First-principles data

compound & space group & system & theory & result \\
\hline
GeSiN$_{2}$O & #8 & neutral N monovacancy (next to 2 Ge and 1 Si), 30-atom simulation cell & HSE06@PBE & calculated widest gap near the Fermi level 1.931 eV; calculated gap between filled and empty levels 1.108 eV; net spin moment of the cell 1 μB; largest spin moment on one atom 0.119 μB \\
SnGeSi$_{2}$O$_{8}$ & #71 & - & MACE-MPA-0+D3(BJ) (machine-learned potential) & volume 9.4 Å³ per atom \\
ZnCl2 & I-42d & (110) surface, 6.2 Å film & HSE06@PBE & electron affinity 3.40 eV \\
W$_{4}$SSe$_{7}$ & #156 & neutral Se monovacancy (site 4 of 7), 36-atom simulation cell & GFN1-xTB (tight binding) & calculated widest gap near the Fermi level 0.554 eV; calculated gap between filled and empty levels 0.554 eV \\